GaOCl (Pca21) was studied in DD-RSH-CAM with spin-orbit coupling, where its calculated DD-RSH-CAM Eg(min. direct) − Eg(fundamental) equals 0.00 eV.
Within DD-RSH-CAM, KMnO4 (I41/a) is found to have a calculated DD-RSH-CAM Eg(min. direct) − Eg(fundamental) of 0.05 eV.
Within DD-RSH-CAM with spin-orbit coupling, orthorhombic SnSe (Pnma) is found to have a calculated DD-RSH-CAM Eg(min. direct) − Eg(fundamental) of 0.05 eV.
Within DD-RSH-CAM with spin-orbit coupling, KNa2Sb (Fm-3m) is found to have a calculated DD-RSH-CAM Eg(min. direct) − Eg(fundamental) of 0.00 eV.